First-principles data

C substituting for Si close to the interface of SiO2 with the polar 4H-SiC surfaces, 5.2 Å into the amorphous SiO2 from interface 2, the C face, (000-1), of 4H-SiC against SiO2, at a site bonded to 4 O, Fermi level at the VBM of 4H-SiC, against graphite and Si; r2SCAN (remark: one site in one model; not checked against measurements); formation energy of the defect with charge q = +1: 8.32 eV; formation energy of the defect with charge q = 0: 7.80 eV; formation energy of the defect with charge q = -1: 12.40 eV
amorphous gallium zinc oxide with an atomic Ga:Zn ratio of 5:1, Ga atom (bonded to 4 O; 3.96 Å from the defect) at interstitial H (charge -1; as H on metal; nearest metals Ga at 1.7 Å, Zn at 1.7 Å, Ga at 3.0 Å, Ga at 3.1 Å and Ga at 3.2 Å); HSE06 on r²SCAN geometries (remark: such values missed their lab check; a learned potential made the glass; usually not the lowest form at this charge; includes a lasting rearrangement of the glass); nuclear quadrupole coupling constant C_Q of ⁷¹Ga: 16.1 MHz
Ga2O3 (amorphous), Ga atom (bonded to 6 O; 3.21 Å from the defect) at an O vacancy (charge 0; the missing O was bonded to 3 Ga; nearest metals Ga at 1.7 Å, Ga at 1.7 Å, Ga at 2.1 Å, Ga at 3.1 Å and Ga at 3.2 Å); LAK on r²SCAN geometries (remark: such values missed their lab check; a learned potential made the glass); nuclear quadrupole coupling constant C_Q of ⁷¹Ga: 16.5 MHz
SiMe3F adsorbed on bare monoclinic HfO2(-111), molecular adsorption, coverage 0.76 nm⁻²; r²SCAN+rVV10 (remark: at best metastable, as a reacted form is lower in r2SCAN+rVV10); length of the shortest adsorbate-to-surface F-Hf bond: 2.29 Å; largest change in Si-F bond length on adsorption: 0.057 Å; largest change in Si-C bond length on adsorption: -0.012 Å
amorphous In-Zn oxide (In:Zn = 5:1), In atom (bonded to 5 O; 3.23 Å from the defect) at an O vacancy holding one H (charge +1; as H on metal; the missing O was bonded to 4 In; nearest metals In at 2.0 Å, In at 2.3 Å, In at 2.5 Å, In at 2.9 Å and Zn at 3.4 Å); r2SCAN (remark: not checked against measurements; a learned potential made the glass; without the cell's charged background, about 0.2 eV higher per unit of positive charge; with the core hole its sign may differ); In 1s BE shift (initial state only) vs. mean In BE of the defect-free film: -0.23 eV; initial-state In 1s core-level binding energy shift relative to the same atom in the defect-free structure: -0.04 eV
amorphous indium zinc oxide with an atomic In:Zn ratio of 1:2, O atom (neighbours Zn at 2.01 Å (which has 4 O), Zn at 2.04 Å (5 O), In at 2.16 Å (6 O), In at 2.17 Å (5 O)), undefected host, quenched structure no. 6, broadening width 1 eV, energies corrected to reproduce the experimental peak in ZnO; LAK with a full core hole on r²SCAN geometries (remark: not checked against measurements; a learned potential made the glass); peak absorption cross section at the oxygen K edge (1st peak out of 2): 0.83 Mb; O K-edge XANES peak height (absolute cross section, 2nd of 2 peaks): 0.89 Mb
gas-phase ligand exchange MoCp2Cl2 + Al(CH3)3 → Mo(CH3)Cp2Cl + Al(CH3)2Cl; ωB97X-D3(BJ); entropy change of the reaction at 298 K and 1 bar: -11.1 J/(mol K); ΔZPVE from reactants to products: 6.5 kJ mol⁻¹
free-standing ZrO2 slab (parent phase: monoclinic P21/c, orientation: (001), cation layers: 6), 2×1 cell, bare, doped with 2 N for O and 1 O vacancy per 54 Å² cell, dopants in the middle layers; r²SCAN+rVV10 (remark: not checked against measurements; the doped film is only metastable); ⟨CN⟩(N–cation): 4; average N bond length: 2.170 Å; mean N Bader charge: -1.69 e; minimum distance r_min from N to the O vacancy site: 4.02 Å; shortest N–N distance: 5.59 Å; shortest distance from O vacancy to N: 2.23 Å